Computed values

At the LAK on r2SCAN geometries level, an O atom (neighbours Ga at 1.84 Å (which has 4 O), Zn at 1.95 Å (4 O), In at 2.12 Å (4 O); 3.2 Å from the defect) at an O vacancy (charge +1; the missing O was bonded to 1 In and 3 Zn; nearest metals Zn at 2.0 Å, In at 2.1 Å, Zn at 2.2 Å, Zn at 2.5 Å and Zn at 3.4 Å) in amorphous InGaZnO4 (remark: a learned potential made the glass; it may ionize in a larger cell; this form is never the stable one in HSE06) shows a s-like net spin within the atom's PAW radius of 0.006 electrons and a n_p↑ − n_p↓ within the atomic PAW sphere of 0.052 electrons.